r2SCAN+rVV10 gives cubic LiBr (110) deposited on orthorhombic Rb2PtS2 (013) a work of separation W_sep of 0.609 J/m2, a shortest distance across the interface of 2.26 Å and an interfacial dipole shift of 2.22 eV.
r2SCAN+rVV10 gives hexagonal BeO (0001)B deposited on hexagonal MoS2 (0001), fit 2 a work of separation W_sep of 0.585 J/m2, a shortest distance across the interface of 2.25 Å and an interfacial dipole shift of 0.407 eV.
r2SCAN+rVV10 predicts that hexagonal BeO (10-10) deposited on rhombohedral RbNdS2 (10-14), fit 2 has a work of separation W_sep of 0.984 J/m2, a shortest distance across the interface of 2.29 Å and an interfacial dipole shift of 0.966 eV.
r2SCAN+rVV10 gives trigonal Ag2F (01-11) deposited on cubic Na2Te (110) (remark: this method failed a lab check: work of separation) a work of separation W_sep of 0.906 J/m2.
r2SCAN+rVV10 predicts that a Ru (0001)/MgGa2O4 (001) stack (remark: this method failed a lab check: a work of adhesion's change between two substrates) has a work of separation W_sep of 1.31 J/m2, an adhesion work (no more than twice the surface energy of the metal) of 1.31 J/m2 and a contact angle of 127 °.
r2SCAN+rVV10 gives trigonal Ta2C (01-11) deposited on cubic MgO (100) (remark: this method failed a lab check: work of separation) a work of separation W_sep of 1.24 J/m2.
r2SCAN+rVV10 predicts that Pnma NaMgF3(010) on Pnma BaCO3(101) has a work of separation W_sep of 0.795 J/m2, a shortest distance across the interface of 2.07 Å and an interfacial dipole shift of 0.872 eV.
r2SCAN+rVV10 predicts that cubic LiCl (100) deposited on cubic AlP (100) has a work of separation W_sep of 0.427 J/m2, a shortest distance across the interface of 2.24 Å and an interfacial dipole shift of -1.36 eV.
r2SCAN+rVV10 predicts that hexagonal ZnO (10-10) deposited on tetragonal CaCrO4 (110) has a work of separation W_sep of 0.701 J/m2, a shortest distance across the interface of 2.00 Å and an interfacial dipole shift of 0.0882 eV.
r2SCAN+rVV10 predicts that Fm-3m CdO(100) on P2/c MgWO4(11-1), fit 2 has a work of separation W_sep of 1.05 J/m2, a shortest distance across the interface of 1.97 Å and an interfacial dipole shift of -1.80 eV.
r2SCAN+rVV10 predicts that Pm-3m Fe4N(100) on Pm-3m SrTiO3(100) (remark: this method failed a lab check: work of separation) has a work of separation W_sep of 3.23 J/m2.
r2SCAN+rVV10 gives I4/m Ti5Se4(110) on I4/mmm CaO2(001) (remark: this method failed a lab check: work of separation) a work of separation W_sep of 5.22 J/m2.